With r2SCAN, we obtain for ruthenium at the palladium position in palladium silicide (P6̄2m) (lowest-energy inequivalent site) a partial charge on ruthenium from Bader analysis of -0.76 e, a Ru site moment, m(Ru) of 0 μ_B, a V_rel of -0.3 Å³, a d_min(Ru-Si) of 2.34 angstrom and a d_min(Ru-Pd) of 2.88 angstrom.